DFT results

Mn_Co in Zr-Co-Pd compound ZrCo4Pd (F-43m) (sublattice concentration 1/16) was studied in r²SCAN, where its lattice constant a equals 6.824 Å, its mean dopant–neighbour distance over the 6 closest atoms equals 2.447 Å and its relative change in volume per atom equals 0.993 %.

S_N (site 1 of 2) in zirconium aluminum nitride Zr4AlN3 (P63/mmc) (sublattice concentration 1/18) was studied in r²SCAN, where its lattice constant a equals 3.263 Å, its c-axis length equals 25.15 Å, its mean dopant–neighbour distance over the 6 closest atoms equals 2.522 Å and its relative change in volume per atom equals 1.930 %.

Sn_S in β-CCuNS (P63mc) (sublattice concentration 1/8) was studied in r²SCAN, where its lattice constant a equals 3.827 Å, its c-axis length equals 11.04 Å, its mean dopant–nearest-neighbour distance equals 2.180 Å and its relative change in volume per atom equals 3.222 %.

Within r²SCAN, Sr substituting for Ba in BaPt2In (P63/mmc) (1 in 8) is found to have a lattice constant a of 4.651 Å, a c-axis length of 11.02 Å, a mean dopant–neighbour distance over the 14 closest atoms of 3.592 Å and a relative change in volume per atom of -0.850 %.

Within PBEsol, Ge substituting for Co in B2 CoFe (Pm-3m) (1 in 16) is found to have a lattice constant a of 2.805 Å, a mean dopant–neighbour distance over the 8 closest atoms of 2.459 Å and a relative change in volume per atom of 0.357 %.

Within r²SCAN+rVV10, P_C in tin oxalate (C2/c) (sublattice concentration 1/12) is found to have a lattice constant a of 10.32 Å, a unit cell dimension b of 5.384 Å, a c-axis length of 8.107 Å, a mean dopant–neighbour distance over the 2 closest atoms of 1.531 Å and a relative change in volume per atom of -0.363 %.

the lanthanum iron aluminum carbide La2FeAlC (P4/mmm) was studied in r²SCAN, where its lattice constant a equals 5.443 Å, its c-axis length equals 3.740 Å, its theoretical density equals 5.585 g cm⁻³, its avg. NN distance r_NN equals 2.497 Å and its mean Al–neighbor distance (8 nearest neighbors) equals 3.302 Å.

Sc2MnGe2 (P4/mbm) was studied in r²SCAN (remark: not the ground state), where its lattice constant a equals 6.736 Å, its c-axis length equals 4.026 Å, its theoretical density equals 5.275 g cm⁻³, its avg. NN distance r_NN equals 2.645 Å and its min. internuclear distance equals 2.567 Å.

Pt_Ni (next to 4 Cu and 8 Ni) in Co-Ni-Cu compound Co3Ni4Cu (P4mm) (25% Pt-doped) was studied in PBEsol, where its lattice constant a equals 2.546 Å, its c-axis length equals 13.86 Å, its mean dopant–neighbour distance over the 12 closest atoms equals 2.605 Å and its relative change in volume per atom equals 6.900 %.

Within r²SCAN, Cd2ZnO3 (Imm2) is found to have a lattice constant a of 3.421 Å, a unit cell dimension b of 10.41 Å and a c-axis length of 4.923 Å.

Within r²SCAN, MgScCu2 (Fm-3m) is found to have a lattice constant a of 6.348 Å.

In the lab, AgI (iodyrite, P63mc) shows a density of 5.68 g/cm³. 4H-silver monoiodide was studied in HSE06+D3, where its lattice constant a equals 4.563 Å, its c-axis length equals 14.76 Å, its theoretical density equals 5.859 g cm⁻³, its avg. NN distance r_NN equals 2.865 Å and its average spacing between adjacent layers equals 7.381 Å.

CoNi5Si6 (Pmm2) was studied in r²SCAN, where its lattice constant a equals 2.967 Å, its unit cell dimension b equals 3.250 Å and its c-axis length equals 14.00 Å.

Cl substituting for Se in Ba2SeTe (Pmmn) (1 in 8) was studied in r²SCAN, where its lattice constant a equals 4.822 Å, its unit cell dimension b equals 6.869 Å, its c-axis length equals 9.678 Å, its mean dopant–neighbour distance over the 6 closest atoms equals 3.455 Å and its relative change in volume per atom equals -0.667 %.

I_S in kesterite copper zinc tin sulphide (6.25% I-doped) was studied in r²SCAN, where its lattice constant a equals 5.464 Å, its c-axis length equals 10.97 Å, its mean dopant–neighbour distance over the 4 closest atoms equals 2.829 Å and its relative change in volume per atom equals 3.232 %.

the Sr-Mg-In compound SrMgIn3 (F222) was studied in r²SCAN, where its lattice constant a equals 6.643 Å, its unit cell dimension b equals 6.645 Å, its c-axis length equals 12.66 Å, its theoretical density equals 5.425 g cm⁻³, its avg. NN distance r_NN equals 3.019 Å and its mean Sr–neighbor distance (16 nearest neighbors) equals 3.774 Å.

Within r²SCAN+D3(BJ), HfZr2S4Se2 (P-3m1) is found to have a lattice constant a of 3.695 Å and a c-axis length of 17.91 Å.

Within r²SCAN, ordered Ga0.8Al0.2As (I-4) is found to have a lattice constant a of 8.960 Å and a c-axis length of 5.669 Å.

Cr substituting for V (6-fold site) in V3Mo3B4 (C2) (1 in 9) was studied in r²SCAN, where its lattice constant a equals 8.243 Å, its unit cell dimension b equals 8.246 Å, its c-axis length equals 3.088 Å, its mean dopant–neighbour distance over the 6 closest atoms equals 2.276 Å and its relative change in volume per atom equals -0.445 %.

the manganese silver selenide MnAg3Se4 (I-42m) was studied in r²SCAN, where its lattice constant a equals 5.930 Å and its c-axis length equals 11.45 Å.

Pb substituting for In (site 4 of 4) in In2SiO5 (P-1) (1 in 8) was studied in r²SCAN, where its lattice constant a equals 6.362 Å, its unit cell dimension b equals 7.728 Å, its c-axis length equals 8.652 Å, its mean dopant–neighbour distance over the 6 closest atoms equals 2.321 Å and its relative change in volume per atom equals 2.296 %.

C_O in iridium(IV) oxide (P42/mnm) (6.25% C-doped) was studied in r²SCAN, where its lattice constant a equals 4.506 Å, its c-axis length equals 3.162 Å, its mean dopant–neighbour distance over the 3 closest atoms equals 1.917 Å and its relative change in volume per atom equals 0.857 %.

Within r²SCAN, Al_Zn (site 2 of 2) in cadmium zinc sulfide CdZn2S3 (P63mc) (sublattice concentration 1/16) is found to have a lattice constant a of 3.919 Å, a c-axis length of 19.51 Å, a mean dopant–neighbour distance over the 4 closest atoms of 2.316 Å and a relative change in volume per atom of 0.959 %.

the Ca-Sc-Au compound CaScAu4 (P4/mmm) was studied in r²SCAN, where its lattice constant a equals 3.626 Å, its c-axis length equals 8.981 Å, its theoretical density equals 12.28 g cm⁻³, its avg. NN distance r_NN equals 2.901 Å and its min. internuclear distance equals 2.830 Å.